Simulation summary

We ran MACE-MPA-0 (machine-learned potential) on Mn3Co6Ga2Si in I4/mmm (-0.5% biaxial strain in the (001) plane) and found that its elastic strain energy is 0.359 meV/atom and its average in-plane stress (tensile positive) is -0.995 GPa. When TaNbAsP in Imm2 (+0.75% biaxial strain in the (001) plane) is calculated with MACE-MPA-0 (machine-learned potential), the elastic strain energy is 2.190 meV/atom and the average in-plane stress (tensile positive) is 2.785 GPa. When an atomically thin sheet of CaH2O2 (+0.75% biaxial strain in its plane) is calculated with revPBE+D3(BJ), the elastic strain energy is 0.351 meV/atom and the average in-plane stress (tensile positive) is 0.430 N/m. When TiMo in C2/m (+2.25% uniaxial strain along [001]) is calculated with EAM (force field), the elastic strain energy is 2.923 meV/atom and the σ_uniaxial (tensile > 0) is 2.370 GPa. We ran LDA on HfZrTiSiO8 in P2 (+2% biaxial strain in the (100) plane, other dimensions held) and found that its elastic strain energy is 12.47 meV/atom and its average in-plane stress (tensile positive) is 8.191 GPa. We ran MACE-MPA-0+D3(BJ) (machine-learned potential) on HfSSe in Pm (-1.5% biaxial strain in the (001) plane) and found that its elastic strain energy is 5.036 meV/atom and its average in-plane stress (tensile positive) is -2.449 GPa. When Sr2RuO2S2 in Imm2 (+2% biaxial strain in the (001) plane) is calculated with PBEsol, the elastic strain energy is 8.896 meV/atom and the average in-plane stress (tensile positive) is 3.876 GPa. When TlBiSeTe in R3m (-3% biaxial strain in the (0001) plane) is calculated with PBEsol, the elastic strain energy is 10.89 meV/atom and the average in-plane stress (tensile positive) is -1.857 GPa. We ran MACE-MPA-0 (machine-learned potential) on MnFeNi in Imm2 (-2.4% biaxial strain in the (001) plane) and found that its elastic strain energy is 12.47 meV/atom and its average in-plane stress (tensile positive) is -7.737 GPa. When an atomically thin sheet of ordered HfS1.5Se0.5 (+3% uniaxial strain in its plane, at right angles to a shortest lattice vector, other dimensions held) is calculated with PBE, the elastic strain energy is 7.883 meV/atom and the uniaxial stress as force per unit width (positive for tension) is 2.177 N/m. When wurtzite AlN in P63mc (+1% biaxial strain in the (0001) plane) is calculated with PBE, the elastic strain energy is 2.851 meV/atom and the average in-plane stress (tensile positive) is 4.289 GPa. We ran PET-MAD-S 1.6 (machine-learned potential) on Ti2RuFeO6 in R3 (-2.25% uniaxial strain along [11-20]) and found that its elastic strain energy is 2.146 meV/atom and its σ_uniaxial (tensile > 0) is -3.260 GPa. When Hg3SeTe2 in P3m1 (-3.6% uniaxial strain along [0001], other dimensions held) is calculated with PET-OMAD-S (machine-learned potential), the elastic strain energy is 9.151 meV/atom and the σ_uniaxial (tensile > 0) is -2.524 GPa. We ran PBEsol on cubic perovskite barium titanate (-0.75% biaxial strain in the (001) plane) and found that its elastic strain energy is 1.794 meV/atom and its average in-plane stress (tensile positive) is -2.758 GPa. When Ba2TiSnO6 in Pmm2 (+0.5% uniaxial strain along [001]) is calculated with rigid-ion Morse (force field) (remark: doubtful), the elastic strain energy is 0.177 meV/atom and the σ_uniaxial (tensile > 0) is 0.853 GPa. We ran MACE-MPA-0 (machine-learned potential) on IrCo in R-3m (+0.5% biaxial strain in the (0001) plane) and found that its elastic strain energy is 1.405 meV/atom and its average in-plane stress (tensile positive) is 3.406 GPa. We ran r²SCAN on cadmium metastannate (CdSnO3) in C2/m (+1.2% uniaxial strain along [010]) and found that its elastic strain energy is 1.039 meV/atom and its σ_uniaxial (tensile > 0) is 2.232 GPa. We ran PBEsol on ordered AlP0.5As0.5 in R3m (-1.2% biaxial strain in the (0001) plane) and found that its elastic strain energy is 3.503 meV/atom and its average in-plane stress (tensile positive) is -2.141 GPa. We ran SevenNet-0 (machine-learned potential) on tetragonal zircon BiVO4 in I41/amd (+2.4% uniaxial strain along [110], other dimensions held) and found that its elastic strain energy is 3.274 meV/atom and its σ_uniaxial (tensile > 0) is 2.885 GPa. When ordered Ga0.5Al0.5Sb in P3m1 (-4.5% biaxial strain in the (11-20) plane, other dimensions held) is calculated with PET-OMat-S (machine-learned potential), the elastic strain energy is 47.66 meV/atom and the average in-plane stress (tensile positive) is -6.037 GPa. We ran MACE-MPA-0 (machine-learned potential) on palladium(II) selenide (PdSe) in P42/m (+2% uniaxial strain along [100], other dimensions held) and found that its elastic strain energy is 2.929 meV/atom and its σ_uniaxial (tensile > 0) is 2.220 GPa. When an atomically thin sheet of indium monosulfide (InS) (+2.4% uniaxial strain along a shortest lattice vector, other dimensions held) is calculated with PBEsol, the elastic strain energy is 3.467 meV/atom and the uniaxial stress as force per unit width (positive for tension) is 1.470 N/m. We ran EAM (force field) on L12-ordered AgAu3 (+1.5% biaxial strain in the (001) plane, other dimensions held) and found that its elastic strain energy is 7.149 meV/atom and its average in-plane stress (tensile positive) is 4.328 GPa. We ran PBEsol on RbGeBrI2 in Cm (+3.6% uniaxial strain along [001], other dimensions held) (remark: doubtful) and found that its elastic strain energy is 3.033 meV/atom.